{"compound": "non-crystalline InGaZnO4 formed by cooling at 3 kelvin per picosecond", "system": "In atom (neighbours O at 2.11, 2.14, 2.14, 2.20 and 2.22 Å; nearest metal Zn at 2.99 Å; 5.42 Å from the defect) at an O vacancy (charge +1; the missing O was bonded to 1 In, 1 Ga and 2 Zn; nearest metals Zn at 1.9 Å, Ga at 2.0 Å, In at 2.5 Å, Zn at 2.9 Å and Ga at 3.7 Å)", "method": "LAK on r²SCAN geometries", "remark": "not checked against measurements; a learned potential made the glass; the isotropic part lacks core polarization; this form is never the stable one in HSE06", "isotropic ¹¹⁵In hyperfine coupling [MHz]": 82.0, "principal ¹¹⁵In hyperfine value (smallest in size) [MHz]": 80.0, "principal ¹¹⁵In hyperfine value (middle in size) [MHz]": 80.0, "principal ¹¹⁵In hyperfine value (largest in size) [MHz]": 86.0}